{"formula": "Al2CIn", "sg": "#194", "case": "Pb_{In} defect, substituted fraction x = 1/8", "xc": "r2SCAN+rVV10+SOC", "density of states within about 0.4 eV of the Fermi level [states/eV per atom]": 0.146}
{"formula": "Sb8Sc3Y5", "sg": "#166", "xc": "rev-vdW-DF2", "calculated gap between filled and empty levels [eV]": 0.000}
{"formula": "rhombohedral BiFeO3", "sg": "R3c", "xc": "PBEsol+DMFT", "largest lasting moment of a d shell in the paramagnet [μB]": 4.674, "largest instantaneous moment of a d shell [μB]": 4.703}
{"formula": "GaIn2Mg5", "sg": "#139", "case": "(100) surface plane, film thickness 11.1 Å", "xc": "optB88-vdW", "remark": "doubtful", "density of states within about 0.2 eV of the Fermi level [states/eV per atom]": 0.435}
{"formula": "FeSi2", "sg": "P4/mmm", "xc": "r²SCAN", "density of states within about 0.4 eV of the Fermi level [states/eV per atom]": 0.383}
{"formula": "Al2CaIn2Se8Sr", "sg": "#89", "xc": "r²SCAN", "hole mass (harmonic mean over directions) [m_e]": 0.782}
{"formula": "chalcopyrite BCuS2", "case": "As_{Cu} defect, substituted fraction x = 1/10", "xc": "LDA", "remark": "doubtful: it includes the strain energy of another functional's geometry", "substitution energy [eV]": 3.95}
{"formula": "Au4CrPd4", "sg": "#139", "case": "(100) surface plane, film thickness 8.4 Å", "xc": "BEEF-vdW", "remark": "not the ground state", "net moment [μB/atom]": 0.41}